Calculations on AuTaZr2N in P4/mmm, tetragonal with DFT-r2SCAN yield a formation energy from the elements of -0.91 eV per atom.
Calculations on ScSnN in P-6m2 with DFT-HSE06 yield a density of states within about 0.2 eV of the Fermi energy of 0.200 states/eV per atom.